First-principles data

Compound; Space group; Case; Method; Remark; Result
HfCl4/a-SiO2 with 4.1 surface OH groups per nm²; -; coverage 0.69 per nm², intact; RPBE-D3//r2SCAN+rVV10; "the same calculation in r2SCAN+rVV10 missed its lab check; distant slab atoms move, so it may depend on the cell's size; one small patch, and a learned potential made the glass; the surface is metastable, as it has a lower form"; adsorption energy (negative if bound) -0.92 eV
tetragonal Mg1 P1 Pt5; P4/mmm; r2SCAN structure; LAK + Boltzmann transport with a constant mean free path; the same calculation in r2SCAN missed its lab check; "apparent carrier density from the size of the mean Hall coefficient at 295 K 1.47 ×10²² cm⁻³; Hall mobility at 295 K per nm of mean free path 2.79 cm²/(V s)"